Computed values

crystal	space group	functional	result
Cr3Ni intermetallic	Cmmm	DFT-r2SCAN	wavelength (dip in reflectance) 560 nm; reflectance (dip in reflectance) 54 %
AcRu2Si2 (actinium ruthenium silicide)	I4/mmm	DFT-r2SCAN	field gradient Vzz (Ac) -45.2 ×10²¹ V/m²; field gradient's asymmetry (Ac) 0.00; field gradient Vzz (Ru) 5.49 ×10²¹ V/m²; field gradient's asymmetry (Ru) 0.00; quadrupole coupling size (Ru) 61.1 MHz; highest NQR line (Ru) 18.3 MHz
Rb3KCd2H8	P-3m1	DFT-r2SCAN	distance to the next valence band 0.28 eV
Hf3Mn4P4	Immm	DFT-r2SCAN	log moment slope with log volume 2.10; hydrostatic bulk modulus 134 GPa
TaSeS	R3m	r2SCAN+rVV10	elastic constant (C11) 184 GPa; elastic constant (C12) 58.9 GPa; elastic constant (C13) 7.4 GPa; elastic constant (C33) 48.2 GPa; elastic constant (C44) 10.7 GPa; elastic constant (C14) 2.3 GPa
Cs4Pa3US12 (cesium protactinium uranium sulfide)	Im-3m	r2SCAN+rVV10	distance to the next valence band of its spin 0.00 eV
Pd2AgAl3 intermetallic	P4/mmm	DFT-r2SCAN	formation energy -0.61 eV per atom
Rb2Cd3(SO4)3(OH)2·2H2O	Cmc21	DFT-r2SCAN	formation energy -1.50 eV per atom